First-principles data

When AcMg9Ag2 (I41/amd) is calculated with r2SCAN, with independent particles, the film's extinction coefficient k at 365 nm is 3.18 and the film's refractive index n at 365 nm is 0.79.
We ran r2SCAN+rVV10, with independent particles on MgRhBi (P4₂/mnm) and found that its film's extinction coefficient k at 365 nm is 2.25 and its film's refractive index n at 365 nm is 2.59.
We ran r2SCAN, with independent particles on Th₇Ni₃ (P6₃mc) and found that its film's extinction coefficient k at 365 nm is 3.16 and its film's refractive index n at 365 nm is 1.83.
When Fe₅Al₆ (Immm) is calculated with r2SCAN+rVV10, with independent particles, the film's extinction coefficient k at 365 nm is 2.16 and the film's refractive index n at 365 nm is 2.58.
When Cu₂HgSnTe₂S₂ (C2) is calculated with r2SCAN+rVV10, with independent particles, the film's extinction coefficient k at 365 nm is 1.46 and the film's refractive index n at 365 nm is 3.17.
We ran r2SCAN, with independent particles on Sc2Ni3B6 (Cmmm) and found that its film's extinction coefficient k at 365 nm is 2.28 and its film's refractive index n at 365 nm is 2.23.
We ran r2SCAN with the gap of HSE06, with independent particles on K2Ta3Cl9 (C2/m) and found that its film's extinction coefficient k at 365 nm is 0.82 and its film's refractive index n at 365 nm is 2.49.
When La2Zr2O7 (Fd-3m) is calculated with r2SCAN with the gap of HSE06, with independent particles, the film's extinction coefficient k at 365 nm is 0.00 and the film's refractive index n at 365 nm is 2.14.
When TaNiB (Cmcm) is calculated with r2SCAN, with independent particles, the film's extinction coefficient k at 365 nm is 2.96 and the film's refractive index n at 365 nm is 3.18.
When Fe₃Ni₈ (C2/m) is calculated with r2SCAN, with independent particles, the film's extinction coefficient k at 365 nm is 3.30 and the film's refractive index n at 365 nm is 1.73.
We ran r2SCAN, with independent particles on ScNbGe (P4/nmm) and found that its film's extinction coefficient k at 365 nm is 3.04 and its film's refractive index n at 365 nm is 2.37.
We ran r2SCAN, with independent particles on Hf₂GeN (P6₃/mmc) and found that its film's extinction coefficient k at 365 nm is 2.96 and its film's refractive index n at 365 nm is 2.30.
When GeTe₂ (P-3m1) is calculated with r2SCAN, with independent particles, the film's extinction coefficient k at 365 nm is 3.11 and the film's refractive index n at 365 nm is 1.08.
When Heusler Co₂MnSi (Fm-3m) is calculated with r2SCAN, with independent particles, the film's extinction coefficient k at 365 nm is 3.71 and the film's refractive index n at 365 nm is 3.52.
When Hf6Sn2As (P-62m) is calculated with r2SCAN, with independent particles, the film's extinction coefficient k at 365 nm is 2.27 and the film's refractive index n at 365 nm is 2.67.
When NaNi(SO4)F (C2/c) is calculated with r2SCAN+U with the gap of HSE06, with independent particles, the film's extinction coefficient k at 365 nm is 0.00 and the film's refractive index n at 365 nm is 1.65.
We ran r2SCAN+rVV10, with independent particles on Mg₄Rh₇P₆ (Im-3m) and found that its film's extinction coefficient k at 365 nm is 2.77 and its film's refractive index n at 365 nm is 2.19.
We ran r2SCAN with the gap of HSE06, with independent particles on trirutile Ta₂VO₆ and found that its film's extinction coefficient k at 365 nm is 0.62 and its film's refractive index n at 365 nm is 1.63.
We ran r2SCAN, with independent particles on orthorhombic perovskite SrRuO₃ and found that its film's extinction coefficient k at 365 nm is 1.50 and its film's refractive index n at 365 nm is 2.26.
When Zr₆ON (R32) is calculated with r2SCAN, with independent particles, the film's extinction coefficient k at 365 nm is 2.47 and the film's refractive index n at 365 nm is 2.16.
When Gd₂RuPt (P4/mmm) is calculated with r2SCAN, with independent particles, the film's extinction coefficient k at 365 nm is 2.44 and the film's refractive index n at 365 nm is 2.59.
We ran r2SCAN, with independent particles on Rh₃Al₂B₂ (Cmmm) and found that its film's extinction coefficient k at 365 nm is 1.55 and its film's refractive index n at 365 nm is 2.54.
We ran r2SCAN, with independent particles on Hf₆RuBi₂ (P-62m) and found that its film's extinction coefficient k at 365 nm is 2.38 and its film's refractive index n at 365 nm is 2.86.
We ran r2SCAN, with independent particles on TiMnAs₂ (P-3m1) and found that its film's extinction coefficient k at 365 nm is 2.34 and its film's refractive index n at 365 nm is 2.65.
We ran r2SCAN, with independent particles on NdCuSb₂ (P4/nmm) and found that its film's extinction coefficient k at 365 nm is 3.00 and its film's refractive index n at 365 nm is 2.67.
When Sr₂Mn₂Sb₂O (P6₃/mmc) is calculated with r2SCAN+rVV10 with the gap of HSE06, with independent particles, the film's extinction coefficient k at 365 nm is 1.92 and the film's refractive index n at 365 nm is 2.78.
We ran r2SCAN with the gap of HSE06, with independent particles on NiTaO4 (I41md) and found that its film's extinction coefficient k at 365 nm is 0.68 and its film's refractive index n at 365 nm is 2.20.
We ran r2SCAN+U with the gap of HSE06, with independent particles on La2MgNiO6 (R-3) and found that its film's extinction coefficient k at 365 nm is 0.50 and its film's refractive index n at 365 nm is 3.38.
When ordered Hf₀.₂₅Zr₀.₇₅ (P-6m2) is calculated with r2SCAN, with independent particles, the film's extinction coefficient k at 365 nm is 3.19 and the film's refractive index n at 365 nm is 1.96.
When Th3Ni3Sn4 (I-43d) is calculated with r2SCAN, with independent particles, the film's extinction coefficient k at 365 nm is 2.54 and the film's refractive index n at 365 nm is 2.75.
We ran r2SCAN+rVV10, with independent particles on NaSrHg (Pnma) and found that its film's extinction coefficient k at 365 nm is 1.73 and its film's refractive index n at 365 nm is 0.41.
We ran r2SCAN, with independent particles on TiGaSi (Cmcm) and found that its film's extinction coefficient k at 365 nm is 2.77 and its film's refractive index n at 365 nm is 3.29.